Crystal  Symmetry  System  Functional  Bulk modulus [GPa]  experiment
trigonal Ni3CuAl2  #164  -  r2SCAN  183  -
hexagonal cerium disilicide  #191  -  r2SCAN  102  -
Al  Fm-3m  -  PBE  79  bulk modulus 72.2 GPa (300 K)
cubic LiMg2Ga  #225  -  PBE  40  -
hexagonal Li2PtP  #194  -  r2SCAN  77  -
tetragonal La2Mo5O2N7  #123  -  r2SCAN  257  -
cubic Ba2OsMoO6  #225  -  r2SCAN+U  171  -
tetragonal dimanganese boride  #140  -  PBE  251  -
B1 cesium fluoride  -  -  r2SCAN  26  bulk modulus 23.5 GPa (NaCl structure, 298 K, adiabatic)
tetragonal NaGdRu4P4  #123  -  r2SCAN  115  -
orthorhombic CaMgAu  #62  -  PBE  49  -
ZrRu6P4  P-6m2  -  r2SCAN  263  -
cubic CsPb2F6  #225  -  r2SCAN  54  -
rocksalt gadolinium antimonide  -  -  r2SCAN  61  -
LiCrGe2O6  R3  -  r2SCAN  196  -
α-gadolinium sesquisulfide  -  -  r2SCAN+rVV10  85  -
hexagonal AuIn  #194  -  r2SCAN  86  -
half-Heusler ZrRuTe  -  -  r2SCAN  151  -
tetragonal La2Pt  #140  non-spin-polarized  r2SCAN  57  -
orthorhombic LaPdGa2  #63  -  r2SCAN  68  -
tetragonal Sc4ZrTl3  #140  -  r2SCAN  78  -
orthorhombic Y2Pt  #62  -  r2SCAN  74  -
monoclinic LuPt2In  #12  -  r2SCAN  140  -
orthorhombic RbScF4  #63  -  r2SCAN+rVV10  28  -
tetragonal Li2(BF4)F  #93  -  PBE  21  -
YSiTe  Pnma  -  r2SCAN  56  -
cubic copper vanadium selenide  #215  -  r2SCAN+rVV10  43  -
Y2TiB4N  P63/mmc  -  r2SCAN  193  -
orthorhombic LaRhSb  #62  -  r2SCAN  98  -
orthorhombic TaIr  #63  -  PBE  261  -
scheelite-type AgTcO4  I41/a  -  r2SCAN+rVV10  59  -
cubic niobium monoxide  #221  -  r2SCAN  260  -